Computed values

Ni3AgAs3 (P2/m, #10) by r2SCAN+rVV10 → crystallographic density Dx 8.21 g/cm^3, E_hull (compound itself excluded from the hull) 50 meV atom⁻¹, energy of cohesion 4.09 eV per atom, density of states at the Fermi level 0.43 per eV per atom
GdB2C (Pmma, #51) by r2SCAN meta-GGA → crystallographic density Dx 6.89 g/cm^3, E_hull (compound itself excluded from the hull) 59 meV atom⁻¹, energy of cohesion 6.50 eV per atom, density of states at the Fermi level 0.26 per eV per atom
BiGa3O6 (P2_1/c, #14), spin-restricted by r2SCAN+rVV10 → E_form -1.90 eV per atom
Cs3AgAu2As2 (C2/m, #12) by r2SCAN+rVV10 → theoretical Eg 1.41 eV
NbMoAs2(011) surface (P2_1/m, #11) by r2SCAN meta-GGA → surface energy 1.38 J/m^2
FeSi (iron monosilicide) (Pm-3m, #221) by r2SCAN meta-GGA → crystallographic density Dx 6.87 g/cm^3, energy of cohesion 4.94 eV per atom, density of states at the Fermi level 0.129 per eV per atom [experiment: FeSi (P213): density 6.1 g/cm³ (300 K)]
GaAlTa2O8 (I-4, #82) by r2SCAN meta-GGA → E_form -2.90 eV per atom
tetragonal tungsten(VI) oxide (P4/ncc, #130) by r2SCAN+rVV10 → magnetic moment 0.00 μB per atom
SnBi (Fm-3m, #225) by r2SCAN+rVV10 → magnetic moment 0.00 μB per atom
Co2NiIr3 (P-62m, #189) by r2SCAN meta-GGA → mean atomic volume 12.9 Å³/atom
AgMg2AlSe4 (I-42m, #121) by HSE06 hybrid DFT → bulk modulus calculated with the HSE06 hybrid functional 52 GPa, HSE06 shear modulus G 18 GPa, HSE06 Young's modulus 49 GPa
(NH4)2Rb3Al4TaF22 (P1) by GW (G0W0 from r2SCAN) → theoretical Eg 9.86 eV